Crystal	Space group	System	Functional	Result
Sr5Sb3O12	P-1	+1.6% uniaxial strain along [010]	PBE	lattice parameter along the a axis 5.858 Å; b-axis lattice constant 6.083 Å; c 8.368 Å; density 5.543 g cm⁻³; nearest-neighbor distance averaged over all atoms 2.152 Å; shortest Sr–neighbor distance in the first coordination shell 2.383 Å
ThOs2B2	Fddd	+1.5% biaxial strain in the (010) plane	PBEsol	average volume per atom 15 Å3/atom